orthorhombic TiHfN in Pmn21 by PET-OMAD-S (machine-learned potential) → formation energy from the elements -1.41 eV atom⁻¹